First-principles data

OH-terminated SiO$_{2}$(101) (α-cristobalite, single silanols, 4.9 OH nm⁻²), etch step (*O)3Sn(OH) + HCl(g) → (*O)3SnCl + H2O(g) (HCl replacing OH; Sn in place of the reacting Si atom), A$_{cell}$ = 1.63 nm²
functional: r2SCAN+rVV10
remark: the saddle covers only a later part of the step; charges from the smooth valence density
Bader charge of the reacting Sn atom at the transition state: 2.42 e
Bader charge of the reacting O atom at the transition state: -1.33 e
Bader charge of the reacting Cl atom at the transition state: -0.51 e
Bader charge of the reacting H atom at the transition state: 0.66 e